{"formula": "bixbyite In2O3", "sg": "Ia-3", "case": "C on O's site next to F on O's site, charge 0, spin 1/2, about C1 symmetry, nucleus: In with 5 O at 2.15 to 2.33 Å and 1 C at 2.21 Å, 2.21 Å from the atom with the most spin", "xc": "HSE06", "remark": "this charge is never the stable one", "C_Q(¹¹⁵In) [MHz]": -165, "quadrupolar asymmetry parameter η_Q": 0.38, "net unpaired spin inside the atomic Voronoi polyhedron [electrons]": 0.014, "integrated s spin density inside the atomic PAW sphere [electrons]": 0.001, "PAW-sphere p spin population of the atom [electrons]": 0.009, "d contribution to the site's PAW-sphere spin magnetisation [electrons]": 0.006}